Simulation summary

HSE06 hybrid DFT run on NaHF2 (space group Pnnm), Mg(Na), 1 in 8 finished: calculated widest gap near the Fermi level = 8.841 eV, calculated gap between filled and empty levels = 0.000 eV
ωB97X run on Te3Se4 (space group C2/m) (remark: doubtful) finished: calculated widest gap near the Fermi level = 4.405 eV, calculated gap between filled and empty levels = 4.405 eV
SCAN run on VMg3O4 (space group Pm-3m) finished: calculated widest gap near the Fermi level = 1.722 eV, calculated gap between filled and empty levels = 1.722 eV
AM05 run on PtK3H5 (space group P4/mbm), Au(Pt), 1 in 4 finished: calculated widest gap near the Fermi level = 2.558 eV, calculated gap between filled and empty levels = 0.000 eV
TASK run on ZrS2Br2, Cl(Br) in a sheet, 6.25% Cl finished: calculated widest gap near the Fermi level = 2.257 eV, calculated gap between filled and empty levels = 2.257 eV
DFT-LDA run on Pb5SSe3Te (space group I4mm) finished: calculated widest gap near the Fermi level = 0.330 eV, calculated gap between filled and empty levels = 0.330 eV
M05-2X run on Zn2HgMgTe4 (space group I-4) finished: calculated widest gap near the Fermi level = 4.056 eV, calculated gap between filled and empty levels = 4.056 eV
SCAN+rVV10 run on In4Al3P5Sb2 (space group Cm), As substituting for Sb (next to 3 Al and 1 In), 1 in 4 finished: calculated widest gap near the Fermi level = 0.685 eV, calculated gap between filled and empty levels = 0.685 eV
HSE06+D3(BJ) run on TiZr2HfS8 (space group P-3m1), As(S) (site 1 of 4), 1 in 24 finished: calculated widest gap near the Fermi level = 0.683 eV, calculated gap between filled and empty levels = 0.000 eV
HSE06 hybrid DFT run on CaKAs (space group P4/nmm), K(i) (q = 0), 24-atom cell finished: calculated widest gap near the Fermi level = 1.949 eV, calculated gap between filled and empty levels = 0.000 eV
HISS run on LuSBr (space group Pmmn), Se substituting for S, 1 in 8 finished: calculated widest gap near the Fermi level = 4.153 eV, calculated gap between filled and empty levels = 4.153 eV
DFT-LDA run on CrF5 (space group Pbcm) finished: calculated widest gap near the Fermi level = 1.596 eV, calculated gap between filled and empty levels = 0.000 eV
r2SCAN meta-GGA run on Al3AgAs2Te2 (space group P-4m2), I(Te), 1 in 8 finished: calculated widest gap near the Fermi level = 1.125 eV, calculated gap between filled and empty levels = 0.000 eV
HSE06 hybrid DFT run on AgLuCs2Br6 (space group Fm-3m), O(i) (q = 0), 30-atom cell finished: calculated widest gap near the Fermi level = 4.059 eV, calculated gap between filled and empty levels = 4.059 eV
TASK run on 4H-ZnS, Co(Zn) (site 2 of 2), 1 in 16 finished: calculated widest gap near the Fermi level = 1.583 eV, calculated gap between filled and empty levels = 1.583 eV; vs measured: undoped ZnS (4H, P63mc): band gap = 3.85 eV
HSEsol run on Zn3S2Te (space group Imm2), S(Te) (q = 0), 30-atom cell finished: calculated widest gap near the Fermi level = 2.114 eV, calculated gap between filled and empty levels = 2.114 eV
HLE16 run on ZnAg2SiS4 (space group Pc), In(Zn), 1 in 4 finished: calculated widest gap near the Fermi level = 1.520 eV, calculated gap between filled and empty levels = 0.626 eV; vs measured: undoped ZnAg2SiS4 (monoclinic, Pc): band gap = 3.28 eV (direct)
HSE06 hybrid DFT run on Cs2PdSeTe (space group Imm2) finished: calculated widest gap near the Fermi level = 1.657 eV, calculated gap between filled and empty levels = 1.657 eV
M08-SO run on α-Mg3N2 finished: calculated widest gap near the Fermi level = 5.376 eV, calculated gap between filled and empty levels = 5.376 eV; vs measured: band gap = 2.8 eV (anti-bixbyite)
HSE06 hybrid DFT run on CuRbCl3 (space group I4/mmm), Cl(Cu) (q = 0) (4-fold site), 30-atom cell finished: calculated widest gap near the Fermi level = 1.558 eV, net spin moment of the cell = 0.000 μB, largest spin moment on one atom = 0.602 μB
PBEsol0 run on stannite SnCdCu2Se4 (space group I-42m), Ni(Sn), 1 in 4 (remark: doubtful: the moment doesn't fit the electron count, so bands are partly filled on this k-mesh) finished: calculated widest gap near the Fermi level = 0.259 eV, calculated gap between filled and empty levels = 0.000 eV, net spin moment of the cell = 1.75 μB, largest spin moment on one atom = 1.379 μB; vs measured: undoped SnCdCu2Se4 (stannite, I-42m): band gap = 0.9 eV (298 K)
rVV10 run on HfSSe (space group P1) finished: calculated widest gap near the Fermi level = 0.684 eV, calculated gap between filled and empty levels = 0.684 eV
r2SCAN0 run on Ga4BP5 (space group I-4m2) finished: calculated widest gap near the Fermi level = 2.133 eV, calculated gap between filled and empty levels = 2.133 eV
HSE06+D3(BJ) run on Bi2Sb2SeTe5 (space group C2/m) finished: calculated widest gap near the Fermi level = 0.550 eV, calculated gap between filled and empty levels = 0.550 eV